First-principles data

monoclinic ordered Ge0.3125Si0.6875 in Pm, +1% (001) biaxial strain
functional: DFT-r2SCAN
longest distance from Ge to its first shell of neighbours: 2.442 Å
strain normal to the (001) plane: -0.370 %